Simulation summary

According to GGA-PBEsol, tetragonal Nb4Pd3PtSi8 (No. 121) has an electronic DOS in a window of about ±0.4 eV centered on the Fermi energy of 0.507 states/eV per atom.

At the AM05 level, MnCo2Bi3S6 (C2/m) shows an electronic DOS in a window of about ±0.4 eV centered on the Fermi energy of 0.540 states/eV per atom, a near-E_F spin polarization of -39.90 % and a maximum spin magnetic moment on a single atom of 2.215 μB.